compound  symmetry  theory  result
Pd$_3$Pt$_4$Cu$_2$  C2/m, #12  r2SCAN  V$_{zz}$ at the Cu nucleus -0.43 ×10²¹ V/m²; copper electric field gradient (EFG) asymmetry parameter 0.96; magnitude of e²qQ/h at the Cu site 2.28 MHz; highest-frequency Cu NQR line 1.30 MHz
CaLaIrGe$_2$  C2/m, #12  r2SCAN  mean atoms-in-molecules (AIM) basin volume for Ca 13.9 Å^3; mean atoms-in-molecules (AIM) basin volume for La 23.7 Å^3; mean atoms-in-molecules (AIM) basin volume for Ir 26.9 Å^3; mean atoms-in-molecules (AIM) basin volume for Ge 24.7 Å^3
YNi4Al  F-43m  r2SCAN  distance between nearest nickel atoms 2.39 Å; shortest Ni–Al bond length 2.84 Å; shortest Y–Ni bond length 2.85 Å
Ca$_3$Pd$_2$Sb$_2$  Pbcm, #57  r2SCAN  atomic volume 24.3 Å³ per atom
La2IrAu3Al4  P-4m2  r2SCAN  formation energy per atom -0.83 eV atom⁻¹
MgMn$_2$O$_8$  P$\bar{3}$m1, #164  HSE06  calculated lowest direct bandgap 2.84 eV; calculated band gap with SOC 2.74 eV
PbYbBr4  P2/m  r2SCAN+rVV10  V$_{zz}$ at the Pb nucleus 2.16 ×10²¹ V/m²; lead electric field gradient (EFG) asymmetry parameter 0.26
ScAuSi  P6$_3$mc, #186  r2SCAN  V$_{zz}$ at the Sc nucleus 0.02 ×10²¹ V/m²; V$_{zz}$ at the Si nucleus 2.45 ×10²¹ V/m²; silicon electric field gradient (EFG) asymmetry parameter 0.00
CuAgIn$_2$  Imm2, #44  r2SCAN  ω$_p$ 7.16 eV; root-mean-square Fermi velocity 11.7 ×10⁵ m/s; bulk resistivity × electron mean free path 11.7 ×10⁻¹⁶ Ω m²; plasma frequency along the direction where it is lowest 6.95 eV; plasma frequency along the direction where it is highest 7.38 eV; best-axis ρλ 11.0 ×10⁻¹⁶ Ω m²
Li4Au2InAl  P-4m2  r2SCAN  DOS at E$_F$ 0.29 per eV per atom
Sc$_2$Rh$_4$GaSn  R$\bar{3}$m, #166  r2SCAN  ε$_2$^inter(0.5 eV) 13; ε$_2$^inter(0.75 eV) 11; ε$_2$^inter(1 eV) 14; ε$_2$^inter(1.25 eV) 19; ε$_2$^inter(1.5 eV) 25; ε$_2$^inter(2 eV) 16
EuUI$_6$  C2/c, #15  HSE06  calculated lowest direct bandgap 1.37 eV